First-principles data

Within transition-state theory on r2SCAN+rVV10, the reaction [C4H4N]* + HfCl4 → Cl* + [C4H4N]HfCl3 at a full inhibitor layer of pyrrole (bound by pyrrole + OH* → C4H4N* + H2O; 3.3 per nm²), less one molecule per cell, on amorphous HfO₂ film surface with an areal OH density of 6.7/nm² (lateral cell area 1.19 nm², under 10 Pa of gas) (remark: not checked against measurements; in the adsorbed product the ligand only bridges to the surface; one patch of a glass that a learned potential made; the separated products may be too high; with estimated vibrations) is found to have an Arrhenius activation energy for desorption of the gaseous product at 250 °C of 0.92 eV, a log₁₀ of the Arrhenius prefactor for desorption of the gaseous reaction product, in s⁻¹, at 250 °C of 18.5 and a lg(k_des/s⁻¹) for gaseous product desorption, T = 250 °C of 9.6.
Within transition-state theory on rev-vdW-DF2//r2SCAN+rVV10, the reaction C2H3O2* + H2O → AcOH + OH* at a full inhibitor layer of acetic acid (bound by AcOH + OH* → C2H3O2* + H2O; 3.4 per nm²) on amorphous SiO2 with 4.1 OH per nm² (1.45 nm² cell, gas at 10 Pa) (remark: r2SCAN+rVV10 missed its lab check on layers' densities and losses; one patch of a glass that a learned potential made; the slab has a lower form) is found to have an Arrhenius activation energy for desorption of the gaseous product at 250 °C of 0.46 eV and a lg(k_des/s⁻¹) for gaseous product desorption, T = 250 °C of 11.9.
Within transition-state theory on optB88-vdW//r2SCAN+rVV10, the reaction N-H* + HfCp(OMe)3 → N-Hf(C5H5)(OMe)2* + MeOH (HfCp(OMe)3 = (cyclopentadienyl)trimethoxohafnium) on amorphous Si₃N₄ film surface with NH₂ and NH site densities of 4.3 and 4.3 nm⁻², respectively (lateral cell area 1.16 nm², under 10 Pa of gas) (remark: not checked against measurements; its edge-sharing tetrahedra may be unusually reactive; one patch of a glass that a learned potential made; the slab has a lower form) is found to have an Arrhenius activation energy for desorption of the gaseous product at 250 °C of 0.44 eV and a lg(k_des/s⁻¹) for gaseous product desorption, T = 250 °C of 12.9.
Within transition-state theory on HSE06-D3(BJ)//r2SCAN+rVV10, the reaction O-H* + MoO2Br2 → O-MoO2Br* + HBr on amorphous Al₂O₃ film surface with an areal OH density of 7.2/nm² (lateral cell area 1.11 nm², under 10 Pa of gas) (remark: not checked against measurements; one patch of a glass that a learned potential made; other bonds change too; the slab has a lower form) is found to have an Arrhenius activation energy for desorption of the gaseous product at 250 °C of 0.48 eV and a lg(k_des/s⁻¹) for gaseous product desorption, T = 250 °C of 10.4.
Within transition-state theory on r2SCAN+rVV10, the reaction C5H7O2* + H2O → Hacac + OH* at a full inhibitor layer of acetylacetone (enol) (bound by Hacac → C5H7O2* + ½ H2; 3.4 per nm²) on clean TiN(100) (lateral cell area 1.78 nm², under 10 Pa of gas) (remark: this method missed its lab check on layers' densities and losses) is found to have an Arrhenius activation energy for desorption of the gaseous product at 250 °C of 1.26 eV, a log₁₀ of the Arrhenius prefactor for desorption of the gaseous reaction product, in s⁻¹, at 250 °C of 19.6 and a lg(k_des/s⁻¹) for gaseous product desorption, T = 250 °C of 7.4.
Within transition-state theory on r2SCAN+rVV10, the reaction C4H7O* + H2 → butanal + H* at a full inhibitor layer of butanal (bound by butanal → C4H7O* + ½ H2; 5.9 per nm²) on clean molybdenum (110) surface (lateral cell area 1.54 nm², under 10 Pa of gas) (remark: this method missed its lab check on layers' densities and losses; the reference surface relaxed to a lower form) is found to have an Arrhenius activation energy for desorption of the gaseous product at 250 °C of 1.75 eV, a log₁₀ of the Arrhenius prefactor for desorption of the gaseous reaction product, in s⁻¹, at 250 °C of 19.2 and a lg(k_des/s⁻¹) for gaseous product desorption, T = 250 °C of 2.4.